Bi1 Br1 Ca4 Te2(100) surface [I4/mmm], film 12.5 angstroms in thickness; rev-vdW-DF2; ionization energy: 4.41 eV
Cd2Zn3Se5 [R3m], (11-20) surface, 6.1 Å film; r2SCAN+D3(BJ)-ATM; ionization energy: 5.90 eV
Mg2STe [R3m], (11-20) surface, 12.8 Å film; GGA-PBEsol; ionization energy: 5.57 eV
Sb2 Se1 Te2 [P-1], freestanding sheet, 1 ML; HISS+SOC; ionization energy: 5.47 eV
Ag2 Ca1 S4 Sn1(100) surface [I-42m], film 15.3 angstroms in thickness; optB88-vdW; ionization energy: 5.83 eV
strontium peroxide(010) surface [C2/c], film 7.6 angstroms in thickness; HISS; ionization energy: 5.16 eV
F8 Mg1 Y2(001) surface [C2/m], film 12.9 angstroms in thickness; WC; ionization energy: 7.80 eV
Si1 Sn1(001) surface [Fmmm], 11.0 Å layer with hydrogen surface passivation; HSE12s (remark: doubtful: this k-mesh is coarse for a metal); ionization energy: 4.39 eV
Al1 As1 Ga1 Sb1(100) surface [Pmm2], film 18.8 angstroms in thickness; HISS; ionization energy: 5.32 eV
Al1 In1 N2(100) surface [Pna2<sub>1</sub>], film 8.6 angstroms in thickness; r²SCAN; ionization energy: 5.42 eV
Hf2 S4 Se2 Ti1 [C2/m], freestanding sheet, N = 2 layers; rev-vdW-DF2; ionization energy: 5.88 eV
N2 S2 Se1 Y4(010) surface [C2/m], film 7.6 angstroms in thickness; GGA-PBEsol; ionization energy: 4.43 eV
O8 Pb2 Ti3(110) surface [C2/m], film 5.3 angstroms in thickness; LDA+U; ionization energy: 5.79 eV
Se1 Te2 Zn3(010) surface [Cc], film 18.8 angstroms in thickness; LDA; ionization energy: 5.33 eV
Pb4 Se2 Sn1 Te3(100) surface [I4mm], film 6.7 angstroms in thickness; r²SCAN; ionization energy: 4.36 eV
Cd4 Hg1 S4 Se1(010) surface [Imm2], film 6.3 angstroms in thickness; HISS; ionization energy: 6.33 eV
Al2 As1 Ga2 P3(11-20) surface [P3m1], film 9.7 angstroms in thickness; TASK; ionization energy: 5.83 eV
Mg1 Pb1 S1 Se1(11-20) surface [P-6m2], film 10.0 angstroms in thickness; LDA; ionization energy: 5.27 eV
Sr2SbBr [I41/amd], (100) surface, 9.7 Å film; HSE; ionization energy: 3.81 eV
Mo1 S2 Se2 W1 [P2/m], freestanding sheet, N = 3 layers; rVV10 (remark: doubtful); ionization energy: 5.47 eV
Ge3 Si1(010) surface [Pmm2], 13.0 Å layer with hydrogen surface passivation; HSE; ionization energy: 4.56 eV
La2WN4 [Fddd], (001) surface, 13.1 Å film; r²SCAN; ionization energy: 5.12 eV
Br6 Ca1 Pb2, tellurium-for-bromine substitution (Te<sub>Br</sub>) (next to 3 Pb) in a sheet, site fraction 1/18; rev-vdW-DF2 (remark: doubtful); ionization energy: 6.56 eV
GeO2 [Pnma], (001) surface, 12.2 Å film; optB86b-vdW; ionization energy: 7.32 eV
Cl2 Cs2 F4 Pt1(100) surface [I4/mmm], film 3.5 angstroms in thickness; GGA-PBEsol; ionization energy: 6.39 eV
uranyl fluoride [R-3m], freestanding sheet, 1 ML; rVV10; ionization energy: 9.09 eV
Ag1 Sc1 Se2(010) surface [P2<sub>1</sub>2<sub>1</sub>2<sub>1</sub>], film 9.8 angstroms in thickness; HSE; ionization energy: 6.28 eV
In1 O4 Ru1(001) surface [P2/c], film 7.8 angstroms in thickness; r²SCAN (remark: not the ground state); ionization energy: 5.84 eV
Hf2ZrTiSe8 [P2/m], sheet, 1 layer; r²SCAN; ionization energy: 5.72 eV
Se2 Sn1 Zn1 [P6<sub>3</sub>mc], freestanding sheet, N = 2 layers; rVV10 (remark: doubtful); ionization energy: 6.23 eV
delafossite CuAlO2 [R-3m], (11-20) surface, 7.1 Å film; r2SCAN+D3(BJ); ionization energy: 4.58 eV
lead telluride, (11-20) surface slab, ≈11 Å thick, Pb → Hg substitution at the outermost Pb sites; optB86b-vdW; ionization energy: 4.97 eV